{"formula": "added K atom in a-TiO₂", "case": "charge +1, mean over cells", "xc": "DD-PBE0 on r²SCAN geometries", "remark": "not checked against measurements; a learned potential made the glass; a lower path may be missing", "barrier to migrate 10 Å from its lowest site [eV]": 3.33}
{"formula": "gaseous Ru(CO)2(CNMe)⁺", "case": "cation of: dicarbonyl(methyl isocyanide)ruthenium", "xc": "ωB97M-V//ωB97X-D3(BJ)", "ground-state spin multiplicity": 2}
{"formula": "am-InGaZnO₄ with a surface OH concentration of 6.9 per nm²", "case": "F atom (bonded to Ga of the surface; accepting an H bond from O) of reacted HF (split into F (on Ga) and H (on O)), coverage 0.86 per nm²", "xc": "r²SCAN ΔSCF on r²SCAN+rVV10 geometries", "remark": "not checked against measurements; one small patch, and a learned potential made the glass; the surface is metastable, as it has a lower form; other products may be lower", "core-level F 1s binding-energy shift (relative to F bonded to H in gaseous HF) [eV]": -5.10, "initial-state part of the F 1s shift (relative to F bonded to H in gaseous HF) [eV]": -1.88, "final-state (screening) part of the F 1s shift (relative to F bonded to H in gaseous HF) [eV]": -3.22}
{"formula": "Hf₂Si (dihafnium silicide)", "sg": "I4/mcm", "case": "jump of one host Hf atom into a neighboring Hf vacancy, 3.3 Å jump with fractional vector -0.31, 0, -0.5", "xc": "PBEsol + a wind-force scattering model", "remark": "the same calculation in r2SCAN missed its lab check; its sign is often wrong in transition metals", "electron-wind coefficient K, the wind's effective charge times the resistivity (negative if pushed along the electron flow) (current along the jump) [μΩ cm]": -55}
{"formula": "N-for-O substitution in amorphous Ga-Zn oxide with 2 Ga to every 1 Zn", "case": "at an O site originally bonded to Ga at 1.84 Å, Ga at 1.86 Å, Ga at 1.89 Å", "xc": "DFT-HSE06", "remark": "a learned potential made the glass; not checked against measurements, and a related check on crystals missed; a single hole may be bound too weakly; one site in one model", "transition level below conduction band (+1/0) [eV]": 1.48, "transition level below conduction band (0/-1) [eV]": 1.11, "transition level above valence band (+1/0) [eV]": 1.35, "transition level above valence band (0/-1) [eV]": 1.72}
{"formula": "F_O defect in a-In-Ga-Zn-O with a cation ratio of In:Ga:Zn = 2:1:1", "case": "at an O site originally bonded to Ga at 1.84 Å, Zn at 1.86 Å, In at 2.14 Å", "xc": "HSE06 (relaxed in HSE06)", "remark": "a learned potential made the glass; not checked against measurements; one site in one model; includes a lasting rearrangement of the glass", "transition level below conduction band (+1/-1) [eV]": -0.86}
{"formula": "gaseous SnH3(SH)", "case": "name: trihydrido(sulfanyl)tin", "xc": "ωB97X-D3(BJ)", "zero-point energy [eV]": 0.813, "lowest harmonic wavenumber [cm-1]": 131, "highest harmonic wavenumber [cm-1]": 2755}
{"formula": "Ag(111) with 3.5 Br per nm² on its terrace", "case": "etch step *AgBr + *Br → AgBr2(g) (the Ag is an adatom, and takes Br from the terrace), 1.15 nm² cell", "xc": "RPBE//r²SCAN+rVV10", "remark": "not checked against measurements; another form of the site takes a further ligand with no barrier; the open-shell product is less sure", "reaction energy (to the separated products) [eV]": 1.45}
{"formula": "full-Heusler Ni₂HfSn", "xc": "r²SCAN + Boltzmann transport with electron-phonon scattering", "remark": "this method missed its lab check", "phonon-limited resistivity at 295 K [μΩ cm]": 37.4, "electron mean free path at 295 K, as ρλ over the phonon-limited resistivity [nm]": 3.64}
{"formula": "gas-phase dissociative electron attachment e⁻ + ZrCl2(NEtMe) → ZrCl(NEtMe)⁻ + Cl", "xc": "r²SCAN-D4//ωB97X-D3(BJ)", "remark": "not checked against measurements", "thermochemical threshold energy at 0 K [eV]": 4.69}
{"formula": "dissociative ionization of gaseous ZnHI into ZnH + I⁺ + 2 e⁻ by electron impact", "xc": "B2GP-PLYP-D3(BJ)//ωB97X-D3(BJ)", "remark": "not checked against measurements", "thermochemical threshold energy at 0 K [eV]": 13.66}
{"formula": "hexagonal lanthanum sesquioxide", "sg": "P3̄m1", "case": "Si in an interstitial position, in the growth that favours it most, with chemical potentials relative to the elements of -0.27 eV for Si", "xc": "r²SCAN with HSE06 band edges", "remark": "a lower state may be missing; not checked against measurements", "formation energy with Fermi level at valence band top (charge +3) [eV]": -6.11, "formation energy with Fermi level at valence band top (charge +2) [eV]": -3.40, "formation energy with Fermi level at valence band top (charge +1) [eV]": 1.07, "formation energy with Fermi level at valence band top (charge 0) [eV]": 4.87}
{"formula": "the aqueous equilibrium [MoO(O2)2(OH)]⁻ + H2O2 ⇌ [MoO(HO2)(O2)2(H2O)]⁻", "case": "ligand, in any protonation state: peroxide", "xc": "LC-ωPBE-D3(BJ)/SMD//B3LYP-D4 with no outer waters", "remark": "not checked against measurements, and ωB97M-V/SMD's mean absolute error on binding constants is 8.1 log units", "log10 of the equilibrium constant at 25 °C": -2.4}
{"formula": "GaP", "sg": "F-43m", "case": "coherent twin boundary on (111), a rotation twin, under 3% compressive strain along the plane's normal, counting the work against that constant stress, repeated every 34 Å", "xc": "HSE06 on r²SCAN geometries", "remark": "not checked against measurements; a shift away from the gap comes only from the repetition", "computed band gap narrowing [eV]": -0.005, "valence band edge relative to the perfect crystal's [eV]": -0.007, "conduction band edge relative to the perfect crystal's [eV]": -0.002}
{"formula": "one Zr atom on free-standing graphene with a trivacancy", "xc": "RPBE on r²SCAN+rVV10 geometries", "remark": "not checked against measurements; leaving the opening costs more", "barrier to pass through the sheet from where it lands [eV]": 0.10}
{"formula": "CoAl (cobalt monoaluminide)", "sg": "Pm3̄m", "case": "free-standing 1 nm thick (110) film, 5 atomic layers, 300 K, current along [1-10]", "xc": "r²SCAN on rescaled PBEsol geometries", "remark": "not checked against measurements", "ballistic conductance per width [G₀/nm]": 6.59, "ballistic conductance per cross-sectional area [×10¹⁵ S/m²]": 0.512, "ratio to the bulk's ballistic conductance per area": 1.35, "ratio to the bulk's conductivity (at the same constant relaxation time)": 1.03}
{"formula": "the reaction Mo(NH2)(CO)4* → Mo(NH)(CO)4* + H* on Mo/N-terminated β-Mo2N(001)", "xc": "harmonic transition-state theory on r²SCAN+rVV10//rev-vdW-DF2", "remark": "the same calculation in rev-vdW-DF2 missed its lab check on barriers; only an estimate, as no saddle converged", "log10 of the forward rate constant in s⁻¹ (200 °C)": 3.4, "log10 of the forward rate constant in s⁻¹ (300 °C)": 5.3, "log10 of the forward rate constant in s⁻¹ (400 °C)": 6.7, "log10 of the backward rate constant in s⁻¹ (300 °C, per site at unit coverages)": 3.3}
{"formula": "P_Al substitutional defect at the (112) symmetric [11̄0]-tilt grain boundary in θ-CuAl₂", "case": "one solute atom per 0.83 nm²", "xc": "RPBE", "remark": "not checked against measurements; the fracture surfaces are metastable", "Rice-Wang change in the work of separation per solute atom (negative if embrittling) (solute left where the cleavage finds it) [eV]": -1.12}
{"formula": "amorphous SiO₂ with an areal fluorine density of 4.1 atoms/nm²", "case": "etch step (*O)SiF3 + HF(g) + HF(g) → *OH + HF(g) + SiF4(g) (HF breaking the last Si-O back bond, with a second HF as the proton's relay; once the site has reacted with 1 HF), at the Si that starts bonded to F at 1.56, F at 1.57, F at 1.57 and O at 1.61 Å, whose 1.61 Å bond breaks, 1.45 nm² cell", "xc": "transition-state theory on rev-vdW-DF2//r²SCAN+rVV10", "remark": "r2SCAN+rVV10 missed its lab check on barriers; one patch of a glass that a learned potential made; one site of one small amorphous model; the surface is metastable, as it has a lower form", "log10 of the rate constant of crossing the barrier in s⁻¹ (from the adsorbed state, 25 °C)": 1.8, "log10 of the rate constant of crossing the barrier in s⁻¹ (from the adsorbed state, 250 °C)": 5.7, "log10 of the rate constant of crossing the barrier in s⁻¹ (from the adsorbed state, 600 °C)": 7.7}
{"formula": "Au(111) (clean surface)", "case": "ordered monolayer of the thiol C8H18S (R-SH → RS* + ½ H2, R = octyl), 4.58 molecules per nm², 1 per cell", "xc": "BEEF-vdW on rev-vdW-DF2 geometries", "remark": "not checked against measurements; without the metal adatoms that real thiolates bind; without the herringbone reconstruction", "reaction energy per molecule (from the uncoated surface and the gas, negative if favourable) [eV]": -0.60}
{"formula": "(0001) surface of β-Si₃N₄ terminated by NH₂ (6.0 nm⁻²) and NH (6.0 nm⁻²)", "case": "etch step (*N)2(*NH)HfF + HF(g) + H2O(g) → (*N)2HfF2···*NH2 + H2O(g) (HF adding across the Hf-N back bond (to *NH), with H2O as the proton's relay; Hf in place of the reacting Si atom; the site also has a dative bond to *NH), 1.50 nm² cell", "xc": "HSE06-D3(BJ)//r²SCAN+rVV10", "computed gap of the thin slab with its surface states (before the step) [eV]": 4.33, "highest occupied level of the slab (before the step, relative to vacuum) [eV]": -5.16, "lowest unoccupied level of the slab (before the step, relative to vacuum) [eV]": -0.83, "computed gap of the thin slab with its surface states (after the step, with any gaseous product gone) [eV]": 4.54, "highest occupied level of the slab (after the step, with any gaseous product gone, relative to vacuum) [eV]": -5.33, "lowest unoccupied level of the slab (after the step, with any gaseous product gone, relative to vacuum) [eV]": -0.78}
{"formula": "180-degree domain wall lying in (010) in ferroelectric Pca21 ZrO₂", "case": "with the tetragonal pattern reversed and the polar layers in register, which is locally Pbca, at -3% biaxial strain across the polar axis", "xc": "r²SCAN+rVV10", "remark": "not checked against measurements", "computed band gap (of a single domain, on the supercell's k-mesh) [eV]": 4.30, "computed band gap (with the walls, on the supercell's k-mesh) [eV]": 4.27, "valence band edge relative to a single domain's [eV]": -0.01, "conduction band edge relative to a single domain's [eV]": -0.04}
{"formula": "amorphous In-Ga oxide (In:Ga = 1:5)", "case": "O atom (bonded to 2 In and 2 Ga; 3.96 Å from the defect) at an O vacancy holding two H (charge +2; as one H on metal and a hydroxyl; the missing O was bonded to 1 In and 3 Ga; nearest metals Ga at 1.9 Å, Ga at 2.2 Å, Ga at 2.3 Å, In at 2.5 Å and Ga at 3.6 Å)", "xc": "DFT-r2SCAN", "remark": "such values missed their lab check; a learned potential made the glass; the sign means little, as η is near 1", "quadrupole coupling C_Q of ¹⁷O [MHz]": -2.02, "field-gradient asymmetry η": 0.93}
{"formula": "gas-phase conversion of Al(CH₃)₂Cl to Al(SiHCl₂)(CH₃)Cl via silylation by SiH₂Cl₂ with release of CH₄", "xc": "r²SCAN-D4//ωB97X-D3(BJ)", "remark": "not checked against measurements", "activation enthalpy at 298 K (from separated reactants, singlet path) [kJ/mol]": 114.3}